{"compound": "ordered In0.5Ga0.5As", "system": "recoiling As atom, CuAu-ordered ZB, first shell 2 Ga and 2 In, 144 atoms per supercell, 0 K, recoil direction roughly 3° from [111], 70° off the closest bond, b = 2.2 Å from the As atom 3.3 Å downstream, single run, ER = 9.95 eV", "method": "PBEsol on r²SCAN geometries", "remark": "not checked against measurements", "excess potential energy ΔE_pot over the pristine lattice at the trajectory's highest-energy snapshot [eV]": 7.43}
{"compound": "Sb2Te3", "system": "recoiling Sb atom, tetradymite-type host, struck atom bonded to 6 Te, 140-atom supercell, 0 K, lattice from r2SCAN+rVV10, kick about 3° from [10-10], 42° from a neighbour bond, straight-line path 2.1 Å from the Te atom 2.4 Å ahead, one MD trajectory after a 9.95 eV recoil", "method": "r²SCAN molecular dynamics", "E_pot(t = 77.86 fs) − E_pot(perfect crystal) [eV]": 3.89, "E_pot(t = 119.68 fs) − E_pot(perfect crystal) [eV]": 5.53, "E_pot(t = 170.38 fs) − E_pot(perfect crystal) [eV]": 5.94, "E_pot(t = 260.38 fs) − E_pot(perfect crystal) [eV]": 7.30, "E_pot(t = 387.88 fs) − E_pot(perfect crystal) [eV]": 5.75, "E_pot(t = 575.38 fs) − E_pot(perfect crystal) [eV]": 5.74}
{"compound": "ZnGaInO4", "system": "recoiling O atom, layered, Ga/Zn-ordered structure, axes b < a < c, bonded to 3 In and 1 Zn, 182-atom cell at 0 K, kicked about 3° off [010], 43° from pointing at a bonded neighbour, on a line that passes 0.2 Å from the O atom 3.3 Å ahead, one trajectory after a recoil of 14.3 eV", "method": "r²SCAN", "remark": "not checked against measurements; may be off, as a trajectory didn't conserve energy well; may depend on the k-points and the cell's size", "excess potential energy ΔE_pot over the pristine lattice at the trajectory's highest-energy snapshot [eV]": 11.30}
{"compound": "WSe2", "system": "recoiling W atom, 2H polytype, 6-fold Se-coordinated, 150-atom supercell at 0 K, r2SCAN+rVV10 lattice constants, recoil along [1 -0.71 -0.29 -0.73], 24° from the nearest bond direction, impact parameter 1.0 Å to the Se atom 2.3 Å ahead, single trajectory at a 27.1 eV recoil", "method": "r²SCAN molecular dynamics", "E_pot(t = 9.45 fs) − E_pot(perfect crystal) [eV]": 3.22, "E_pot(t = 14.04 fs) − E_pot(perfect crystal) [eV]": 6.72, "E_pot(t = 19.18 fs) − E_pot(perfect crystal) [eV]": 9.90, "E_pot(t = 27.89 fs) − E_pot(perfect crystal) [eV]": 8.93, "E_pot(t = 43.15 fs) − E_pot(perfect crystal) [eV]": 9.81, "E_pot(t = 63.25 fs) − E_pot(perfect crystal) [eV]": 14.15}
{"compound": "WS2", "system": "recoiling W atom, 2H polytype, coordinated by 6 S, 150-atom supercell, T = 0 K, r2SCAN+rVV10 lattice parameters, recoil direction about 3° from [-1010] and 38° from the direction to a bonded neighbor, impact parameter 1.5 Å with the S atom 1.9 Å ahead, single trajectory at a recoil energy of 32.6 eV", "method": "RPBE on r²SCAN geometries", "remark": "not checked against measurements; may be off, as a trajectory didn't conserve energy well", "excess potential energy ΔE_pot over the pristine lattice at the trajectory's highest-energy snapshot [eV]": 25.96}
{"compound": "GaSb", "space_group": "F-43m", "system": "recoiling Ga atom, bonded to 4 Sb, 144-atom cell at 0 K, kicked along [-1 0.15 0.55], 46° from pointing at a bonded neighbour, on a line that passes 1.2 Å from the Sb atom 4.9 Å ahead, one trajectory after a recoil of 24.8 eV", "method": "HSE06 on r²SCAN geometries", "remark": "not checked against measurements", "excess potential energy ΔE_pot over the pristine lattice at the trajectory's highest-energy snapshot [eV]": 19.40}
{"compound": "AlF3", "system": "recoiling F atom, 176-atom α-AlF3 supercell at 0 K, 2-fold Al-coordinated recoil atom, direction ≈ [11-20] + 3°, 39° to the nearest bond, b = 0.2 Å for the F atom 4.8 Å ahead, one trajectory, T_recoil = 22.6 eV", "method": "r²SCAN molecular dynamics", "E_pot(t = 2.97 fs) − E_pot(perfect crystal) [eV]": 1.82, "E_pot(t = 4.46 fs) − E_pot(perfect crystal) [eV]": 4.28, "E_pot(t = 6 fs) − E_pot(perfect crystal) [eV]": 6.83, "E_pot(t = 9.4 fs) − E_pot(perfect crystal) [eV]": 8.81, "E_pot(t = 13.51 fs) − E_pot(perfect crystal) [eV]": 8.83, "E_pot(t = 19.87 fs) − E_pot(perfect crystal) [eV]": 9.45}
{"compound": "AlAs", "space_group": "F-43m", "system": "recoiling As atom, PKA bonded to 4 Al, 144-atom supercell, T = 0 K, recoil about 3° off [111] and 68° from the direction to a bonded neighbor, impact parameter 2.1 Å with the Al atom 4.2 Å ahead, single trajectory at a PKA energy of 14.3 eV", "method": "r²SCAN molecular dynamics", "E_pot(t = 6.73 fs) − E_pot(perfect crystal) [eV]": 0.63, "E_pot(t = 8.63 fs) − E_pot(perfect crystal) [eV]": 0.92, "E_pot(t = 12.48 fs) − E_pot(perfect crystal) [eV]": 1.53, "E_pot(t = 18.46 fs) − E_pot(perfect crystal) [eV]": 2.44, "E_pot(t = 26.83 fs) − E_pot(perfect crystal) [eV]": 3.92, "E_pot(t = 41.07 fs) − E_pot(perfect crystal) [eV]": 7.40}